K2MgFeH6 (space group P-3m1), no spin
functional: DFT-r2SCAN
ρ: 1.99 g/cc
E_coh: 2.51 eV atom⁻¹

manganese difluoride (MnF2) (space group P-1)
functional: r²SCAN+U
calculated smallest direct gap: 3.20 eV
experimental value: MnF2 (rutile, P42/mnm): band gap 9.0 eV

antimony(III) oxide (Sb2O3) (space group Pnma)
functional: DFT-PBE
ρ: 6.19 g/cc
E_coh: 4.02 eV atom⁻¹
experimental value: Sb2O3 (phase not stated): cohesive energy 4.14 eV per atom (heats of formation); Sb2O3 (valentinite, Pccn): density 5.67 g/cm³ (listed as specific gravity)

K2NiMo2O8 (space group Cmce)
functional: r²SCAN+U
ρ: 3.46 g/cc
decomposition energy (negative if stable): 4 meV/atom

RbCuZnS2 (space group I-4m2)
functional: DFT-r2SCAN
ρ: 4.40 g/cc
decomposition energy (negative if stable): 24 meV/atom
E_coh: 3.32 eV atom⁻¹
experimental value: RbCuZnS2 (tetragonal, I4/mmm): density 4.34 g/cm³ (X-ray density)

P4SeS5 (space group C2221)
functional: mBJ
calculated TB-mBJ direct–fundamental bandgap difference ΔEg: 0.00 eV

Mn2NiAl (space group I-4m2)
functional: r²SCAN+rVV10
formation energy per atom: -0.32 eV atom⁻¹

Cs2CrO3 (space group C2/c)
functional: r²SCAN+U
remark: the magnetic order is undecided
maximum magnetic moment on an individual atom: 1.59 μB
magnetization: 0.20 T
energy of the lowest non-ferromagnetic order relative to the ferromagnetic state: 0.0 meV per magnetic atom